Pb3Hf2SnO9 (space group No. 156), neutral hafnium vacancy defect (site 1 of 2), 30 atoms/cell by r2SCAN => mean outward displacement of first-shell atoms from the defect site 0.156 angstrom, largest displacement of a host atom 0.884 angstrom
BaAuP (space group No. 164), neutral barium vacancy defect, 54 atoms/cell by r2SCAN => mean outward displacement of first-shell atoms from the defect site -0.005 angstrom, largest displacement of a host atom 0.113 angstrom
CoNi2AgAl4 (space group No. 123), neutral nickel vacancy defect, 32 atoms/cell by r2SCAN => mean outward displacement of first-shell atoms from the defect site -0.028 angstrom, largest displacement of a host atom 0.035 angstrom
ordered W0.25Mo0.75S0.75Te1.25 (space group No. 6), neutral sulfur vacancy defect (site 2 of 3), 24 atoms/cell by r2SCAN+rVV10 => mean outward displacement of first-shell atoms from the defect site -0.072 angstrom, largest displacement of a host atom 0.126 angstrom
Na4FeO3 (space group No. 9), neutral sodium vacancy defect (site 4 of 4), 32 atoms/cell by PBEsol => mean outward displacement of first-shell atoms from the defect site 0.400 angstrom, largest displacement of a host atom 0.749 angstrom
Ca2Mg3Ga (space group R-3m), neutral Mg vacancy, 24-atom cell by r2SCAN => mean outward displacement of first-shell atoms from the defect site -0.029 angstrom, largest displacement of a host atom 0.084 angstrom
Zr6PtPd (space group No. 200), neutral zirconium on the platinum site, 32 atoms/cell by r2SCAN => mean outward displacement of first-shell atoms from the defect site 0.069 angstrom, largest displacement of a host atom 0.077 angstrom
Sc8C2O (space group C2/m), neutral C vacancy, 33-atom cell by r2SCAN => mean outward displacement of first-shell atoms from the defect site 0.085 angstrom, largest displacement of a host atom 0.122 angstrom
SrCaNI (space group No. 187), neutral nitrogen vacancy defect, 32 atoms/cell by r2SCAN => mean outward displacement of first-shell atoms from the defect site 0.181 angstrom, largest displacement of a host atom 0.196 angstrom
Hf5Zn (space group No. 123), neutral hafnium vacancy defect (site 2 of 3), 24 atoms/cell by r2SCAN => mean outward displacement of first-shell atoms from the defect site -0.093 angstrom, largest displacement of a host atom 0.320 angstrom
ScCd3InO6 (space group R3m), neutral Sc vacancy, 44-atom cell by r2SCAN => mean outward displacement of first-shell atoms from the defect site 0.548 angstrom, largest displacement of a host atom 1.346 angstrom
LaMnSiN (space group P4/nmm), neutral Si vacancy, 32-atom cell by r2SCAN => mean outward displacement of first-shell atoms from the defect site 0.079 angstrom, largest displacement of a host atom 0.079 angstrom
ordered Mg0.5Zn0.5O (space group No. 21), neutral zinc vacancy defect (site 1 of 2), 24 atoms/cell by HSE06 => mean outward displacement of first-shell atoms from the defect site 0.358 angstrom, largest displacement of a host atom 0.374 angstrom
ordered Sn0.125Ge0.875Se0.375Te0.625 (space group No. 6), neutral germanium vacancy defect (site 4 of 7), 32 atoms/cell by r2SCAN => mean outward displacement of first-shell atoms from the defect site 0.046 angstrom, largest displacement of a host atom 0.370 angstrom
CaAgAl6 (space group No. 123), neutral aluminum on the calcium site, 32 atoms/cell by r2SCAN => mean outward displacement of first-shell atoms from the defect site -0.043 angstrom, largest displacement of a host atom 0.153 angstrom
Ti2Ir2Sn (space group No. 127), neutral titanium vacancy defect, 30 atoms/cell by r2SCAN => mean outward displacement of first-shell atoms from the defect site -0.033 angstrom, largest displacement of a host atom 0.091 angstrom
BaMg2AuZn (space group No. 107), neutral barium vacancy defect, 25 atoms/cell by r2SCAN => mean outward displacement of first-shell atoms from the defect site -0.027 angstrom, largest displacement of a host atom 0.098 angstrom
MgInF5 (space group No. 15), neutral indium on the magnesium site, 28 atoms/cell by r2SCAN => mean outward displacement of first-shell atoms from the defect site 0.106 angstrom, largest displacement of a host atom 0.333 angstrom
Mg2FeGa3 (space group No. 194), neutral gallium on the iron site, 36 atoms/cell by r2SCAN => mean outward displacement of first-shell atoms from the defect site 0.116 angstrom, largest displacement of a host atom 0.122 angstrom
half-Heusler TiFeTe, neutral tellurium on the iron site, 48 atoms/cell by HSE06 => mean outward displacement of first-shell atoms from the defect site 0.304 angstrom, largest displacement of a host atom 0.422 angstrom
Si6C5Ge (space group P-4m2), neutral Si vacancy (site 1 of 3), 48-atom cell by PBEsol (remark: doubtful: a label or description may not fit the structure that was computed) => mean outward displacement of first-shell atoms from the defect site 0.005 angstrom
MgScNi (space group No. 123), neutral scandium vacancy defect, 24 atoms/cell by r2SCAN => mean outward displacement of first-shell atoms from the defect site 0.004 angstrom, largest displacement of a host atom 0.373 angstrom
HfPdSi (space group No. 11), neutral palladium vacancy defect (next to 5 Hf, 3 Pd and 4 Si), 36 atoms/cell by r2SCAN => mean outward displacement of first-shell atoms from the defect site -0.030 angstrom, largest displacement of a host atom 0.095 angstrom
Ti2MoAu (space group No. 225), neutral titanium vacancy defect, 32 atoms/cell by r2SCAN => mean outward displacement of first-shell atoms from the defect site -0.023 angstrom, largest displacement of a host atom 0.039 angstrom
MnFe4Co3 (space group No. 166), neutral iron on the manganese site, 32 atoms/cell by r2SCAN => mean outward displacement of first-shell atoms from the defect site -0.025 angstrom, largest displacement of a host atom 0.038 angstrom
Ga2Al4P3As3 (space group No. 6), neutral gallium on the aluminum site (site 1 of 4), 24 atoms/cell by r2SCAN => mean outward displacement of first-shell atoms from the defect site 0.004 angstrom, largest displacement of a host atom 0.008 angstrom
Na4TcO5 (space group I4), neutral O vacancy (5-fold site), 30-atom cell by r2SCAN => mean outward displacement of first-shell atoms from the defect site 0.210 angstrom, largest displacement of a host atom 0.210 angstrom
Ag4CuAl3 (space group No. 10), neutral aluminum vacancy defect (next to 8 Ag and 4 Al), 32 atoms/cell by r2SCAN => mean outward displacement of first-shell atoms from the defect site -0.032 angstrom, largest displacement of a host atom 0.081 angstrom
Mg2MnIr5B2 (space group No. 127), neutral manganese on the magnesium site, 40 atoms/cell by PBEsol (remark: not the ground state) => mean outward displacement of first-shell atoms from the defect site -0.019 angstrom, largest displacement of a host atom 0.034 angstrom
cadmium hexafluorozirconate (space group No. 225), neutral cadmium on the zirconium site, 32 atoms/cell by r2SCAN => mean outward displacement of first-shell atoms from the defect site 0.073 angstrom, largest displacement of a host atom 0.073 angstrom
Zr3CrAl2C2 (space group No. 156), neutral zirconium vacancy defect (site 2 of 3), 32 atoms/cell by r2SCAN => mean outward displacement of first-shell atoms from the defect site 0.063 angstrom, largest displacement of a host atom 0.143 angstrom
Zr5Pb3O (space group No. 193), neutral lead vacancy defect, 36 atoms/cell by r2SCAN => mean outward displacement of first-shell atoms from the defect site -0.085 angstrom, largest displacement of a host atom 0.182 angstrom